First-principles data

Formula; Symmetry; System; Theory; Remark; Result
VFe6Ga; P4/mmm; substitutional Cd impurity at the Ga site (Cd(Ga)), sublattice concentration 1/4; GGA-PBEsol; doubtful; "density of states within about 0.4 eV of the Fermi energy 0.833 states/eV per atom; DOS spin polarization near EF -18.57 %; net magnetic moment of the simulation cell (spin only) 43.89 μB; highest spin magnetic moment among all atomic sites 2.461 μB"
HfTiN; C2/m; -; PBEsol+DMFT; -; "maximum PM-phase persistent d-shell moment 0.111 μB; largest instantaneous d-shell moment m_inst 1.510 μB; m*/m_band 1.099"
Cd4Hg3SeTe6; P1; substitutional As impurity at the Te site (As(Te)) (site 3 of 6), sublattice concentration 1/12; HSE; -; substitution energy 1.71 eV
EuCd2Sb2; P-3m1; -; r²SCAN; -; "density of states within about 0.2 eV of the Fermi energy 0.362 states/eV per atom; DOS spin polarization near EF 93.60 %; highest spin magnetic moment among all atomic sites 6.571 μB"
V4Fe3CoPt2Ni6; C2; -; MACE-MPA-0 (machine-learned potential); -; incompressibility 202 GPa
LiNbCoAl; F-43m; -; HSE; -; "longitudinal wave velocity of the polycrystalline aggregate 7.083 km s⁻¹; polycrystalline shear wave velocity 4.188 km s⁻¹; θD from the mean sound velocity 591.3 K"
ScMnCo2C; P2/m; neutral Co vacancy defect (Vac(Co)), 30 atoms/cell; BEEF-vdW; -; "density of states within about 0.4 eV of the Fermi energy 0.774 states/eV per atom; DOS spin polarization near EF -40.18 %; net magnetic moment of the simulation cell (spin only) 11.62 μB; highest spin magnetic moment among all atomic sites 1.548 μB"
Ga3PAs2; Pm; neutral As vacancy defect (Vac(As)) (site 2 of 4), 24-atom simulation cell, with respect to the elemental phases; r²SCAN; -; E_f 3.43 eV
CuWO3F2; P21/m; Ni substituting for Cu, 1 in 4; r²SCAN; -; substitution energy -0.80 eV
RuBiO4; P21/c; (001) surface plane, slab thickness = 7.3 Å; r²SCAN; -; electron work function 5.08 eV
vanadium(III) oxyfluoride; P41212; (001) surface plane, slab thickness = 7.6 Å; r2SCAN+D3(BJ)-ATM; -; E_vac − E_CBM 3.44 eV
PtNiAl2; -; (110) film, ca. 8 Å thick, outermost aluminum exchanged for gallium; HSEsol; -; computed bandgap energy 0.00 eV
YMnPdSi2; I-4m2; (100) surface, 8.0 Å film; HSE; doubtful: it includes the strain energy of another functional's geometry; surface energy σ 0.33 J m⁻²
Zr2TaWC4; P2/m; substitutional Nb impurity at the Ta site (Nb(Ta)), sublattice concentration 1/4; MACE-MPA-0 (machine-learned potential); -; substitution energy 0.36 eV
Fe13Ge3; Pm-3m; substitutional Ir impurity at the Fe site (Ir(Fe)) (site 2 of 4), sublattice concentration 1/26; BEEF-vdW; -; "density of states within about 0.4 eV of the Fermi energy 0.891 states/eV per atom; DOS spin polarization near EF -31.92 %; net magnetic moment of the simulation cell (spin only) 55.39 μB; highest spin magnetic moment among all atomic sites 2.552 μB"
Tl2ReCl6; Fm-3m; -; TASK; not the ground state; highest spin magnetic moment among all atomic sites 2.722 μB